DFT results

Ti2Sc2Ge2N (I4/mmm) was studied in DFT (PBEsol), where its density of states N(E) averaged over approximately E_F ± 0.2 eV equals 0.749 states/eV per atom, its modulus of rigidity (Hill average) equals 69.52 GPa, its Young's modulus E in the Hill approximation equals 176.6 GPa, its elastic stiffness coefficient c11 equals 257.7 GPa, its elastic stiffness coefficient c12 equals 89.62 GPa and its elastic stiffness coefficient c13 equals 53.58 GPa. Within DFT-LDA, Hf3ZrC2N2 (C2/m) is found to have a density of states N(E) averaged over approximately E_F ± 0.2 eV of 0.239 states/eV per atom. Within DFT (PBEsol), a Ga2CuTi6(10-10) slab (P-62m) (t_film = 18.8 Å) is found to have a density of states N(E) averaged over approximately E_F ± 0.2 eV of 1.272 states/eV per atom. Zn4Sc2MgCa (R-3m) was studied in r2SCAN meta-GGA, where its density of states N(E) averaged over approximately E_F ± 0.2 eV equals 0.505 states/eV per atom. YZrBi (I4/mmm) was studied in r2SCAN+SOC, where its density of states N(E) averaged over approximately E_F ± 0.2 eV equals 0.975 states/eV per atom. Within HSE06 hybrid DFT, NiPt8 (I4/mmm) is found to have a density of states N(E) averaged over approximately E_F ± 0.2 eV of 0.796 states/eV per atom, a spin polarization near the Fermi level of -30.58 % and a maximum site-projected spin moment of 1.256 Bohr magnetons. Within MS1, MnFe2Pt (I4/mmm) (remark: not the ground state) is found to have a density of states N(E) averaged over approximately E_F ± 0.2 eV of 0.744 states/eV per atom, a ⟨v_F⟩ of 3.841 10⁵ m/s, a spin polarization near the Fermi level of -38.43 % and a maximum site-projected spin moment of 3.401 Bohr magnetons. InCu3Se4 (I-42m) was studied in r2SCAN meta-GGA, where its density of states N(E) averaged over approximately E_F ± 0.2 eV equals 0.646 states/eV per atom. Within r2SCAN meta-GGA, a ZnPtSr(11-20) slab (P-6m2) (t_film = 6.5 Å) is found to have a density of states N(E) averaged over approximately E_F ± 0.2 eV of 0.371 states/eV per atom. a BiSn2AgNi3(010) slab (Cm) (t_film = 6.3 Å) was studied in DFT (PBEsol), where its density of states N(E) averaged over approximately E_F ± 0.2 eV equals 0.692 states/eV per atom. A (111) film of VK2Br6 (ca. 12 Å thick, in the ordered crystal's own setting, outermost K sites occupied by Cs) was studied in r2SCAN meta-GGA (remark: doubtful: the average over energy may be far from the value at the Fermi level itself, and can even change the other way), where its density of states N(E) averaged over approximately E_F ± 0.2 eV equals 0.522 states/eV per atom. Within r2SCAN meta-GGA, the (110) surface of Ta5W4Pt (P4/mmm) (9.1 Å film) is found to have a density of states N(E) averaged over approximately E_F ± 0.2 eV of 0.669 states/eV per atom. Within WC, Rh4WMg3 (I4/mmm) is found to have a density of states N(E) averaged over approximately E_F ± 0.2 eV of 0.323 states/eV per atom. Within r2SCAN meta-GGA, BiSc2La2Sb (I4mm) is found to have a density of states N(E) averaged over approximately E_F ± 0.2 eV of 1.289 states/eV per atom. a Ni2Co3Rh(11-20) slab (P3m1) (t_film = 3.8 Å) was studied in HSE06 hybrid DFT, where its density of states N(E) averaged over approximately E_F ± 0.2 eV equals 0.207 states/eV per atom, its spin polarization near the Fermi level equals 26.57 % and its maximum site-projected spin moment equals 2.204 Bohr magnetons. an AlAu(110) slab (I4/mcm) (t_film = 12.3 Å) was studied in r2SCAN meta-GGA (remark: doubtful), where its density of states N(E) averaged over approximately E_F ± 0.2 eV equals 0.305 states/eV per atom. Within DFT-LDA, an Au2Y3Ge4(010) slab (C2/m) (t_film = 6.6 Å) is found to have a density of states N(E) averaged over approximately E_F ± 0.2 eV of 0.633 states/eV per atom. Cu3Ge (Pm-3m) was studied in r2SCAN meta-GGA, where its density of states N(E) averaged over approximately E_F ± 0.2 eV equals 0.302 states/eV per atom and its ⟨v_F⟩ equals 10.18 10⁵ m/s. The (0001) surface of D024 ZrPd3 (P63/mmc) (6.9 Å film) was studied in DFT (PBEsol), where its density of states N(E) averaged over approximately E_F ± 0.2 eV equals 0.358 states/eV per atom. Within DFT-LDA, Sn4Al (Ccce) (remark: doubtful) is found to have a density of states N(E) averaged over approximately E_F ± 0.2 eV of 0.495 states/eV per atom. a Pd6La2P(0001) slab (R-3m) (t_film = 5.7 Å) was studied in rev-vdW-DF2, where its density of states N(E) averaged over approximately E_F ± 0.2 eV equals 0.510 states/eV per atom. Within DFT (PBEsol), a Mg4CaBa5(101) slab (P4/mmm) (t_film = 12.7 Å) (remark: doubtful) is found to have a density of states N(E) averaged over approximately E_F ± 0.2 eV of 1.239 states/eV per atom. Within DFT (PBEsol), a (001) film of Cu5Ag4 (around 12 Å thick, {531} surface in the parent cubic setting, substitutional Pt on the outermost Ag sites) is found to have a density of states N(E) averaged over approximately E_F ± 0.2 eV of 0.339 states/eV per atom. Within DFT (PBEsol), a CuScB(100) slab (Cmcm) (t_film = 3.4 Å) is found to have a density of states N(E) averaged over approximately E_F ± 0.2 eV of 1.069 states/eV per atom.